DFT results

We ran HSE06 hybrid DFT on a neutral magnesium monovacancy (site 2 of 3) in Mg6CdZnS8 in P4/mmm (32-atom simulation cell, with respect to the elemental phases) (remark: doubtful: it includes the strain energy of another functional's geometry) and found that its formation energy is 6.10 eV.
We ran HSE06 hybrid DFT on a neutral yttrium monovacancy (next to 3 Ge and 3 Te) in Y6Ge2BiTe3 in C2/m (36-atom simulation cell, with respect to the elemental phases) (remark: doubtful: it includes the strain energy of another functional's geometry) and found that its formation energy is 4.22 eV.